r2SCAN run on amorphous InGaZnO₄ generated with a cooling rate of 270 K/ps, Ga atom (bonded to 4 O; 3.78 Å from the defect) at an O vacancy holding one H (charge +1; as H on metal; the missing O was bonded to 2 In, 1 Ga and 1 Zn; nearest metals Ga at 1.8 Å, In at 2.2 Å, In at 2.3 Å, Zn at 2.4 Å and In at 3.6 Å) (remark: such values missed their lab check; a learned potential made the glass) finished: quadrupole coupling C_Q of ⁷¹Ga = 12.3 MHz, field-gradient asymmetry η = 0.81